DFT results

silicon carbide [C2/m]
functional: PET-OMat-S (machine-learned potential)
E_f: 0.5 eV per atom
experimental value: SiC (cubic, F-43m): formation enthalpy -66.9 kJ/mol (298 K)

thallium lead iodide [Cmcm]
functional: WC
E_f: -0.9 eV per atom

BaCaZrTiO6 [F-43m]
functional: MACE-MPA-0 (machine-learned potential)
E_f: -3.3 eV per atom

GeSn2N4 [Pm]
functional: PBE
remark: doubtful: it includes the strain energy of another functional's geometry
E_f: 0.3 eV per atom

Fe7Al2Ga2 [P-6m2]
functional: MACE-MPA-0 (machine-learned potential)
E_f: -0.1 eV per atom

ordered Sn0.5Ge0.1Si0.4 [R3m]
functional: PBEsol
E_f: 0.2 eV per atom

TaMoN [P4/nmm]
functional: r2SCAN
remark: doubtful: it includes the strain energy of another functional's geometry
E_f: -0.9 eV per atom

TiCrP [P-62m]
functional: PBEsol
E_f: -1.0 eV per atom

MgMnBi [F-43m]
functional: PBEsol
E_f: 0.2 eV per atom

Pb3Se2Te [I4/mmm]
functional: PET-OMat-S (machine-learned potential)
E_f: -0.5 eV per atom

MnCoFe6 [R-3m]
functional: PBEsol
E_f: 0.0 eV per atom

elpasolite CLLC
functional: RPBE
E_f: -2.4 eV per atom

Si3CGe2 [Cm]
functional: PET-MAD-S 1.6 (machine-learned potential)
E_f: 0.3 eV per atom

AlB5As6 [Amm2]
functional: LDA
E_f: 0.5 eV per atom

TiMoS4 [Cm]
functional: PET-MAD-S 1.6 (machine-learned potential)
remark: doubtful: it includes the strain energy of another functional's geometry
E_f: -1.1 eV per atom

TiNbO4 [I-4m2]
functional: PBE
E_f: -2.8 eV per atom

Cs2RbPb3I9 [P-3m1]
functional: LDA
E_f: -1.3 eV per atom

MoSiC2 [R3m]
functional: MACE-MPA-0 (machine-learned potential)
E_f: 0.1 eV per atom

ordered Ta0.5Nb0.5N [Imm2]
functional: PET-MAD-S 1.6 (machine-learned potential)
E_f: -1.3 eV per atom

nickel cobalt sulfide [C2/m]
functional: revPBE
E_f: -0.3 eV per atom

SnCd2F6 [Cmcm]
functional: PBE
E_f: -2.2 eV per atom

lutetium niobate [P-4m2]
functional: PBE
remark: doubtful: it includes the strain energy of another functional's geometry
E_f: -3.1 eV per atom

Co10NiCu [P3m1]
functional: PBE
remark: doubtful
E_f: 0.0 eV per atom

Ta2SiGe [Pmmm]
functional: MACE-MPA-0 (machine-learned potential)
E_f: -0.1 eV per atom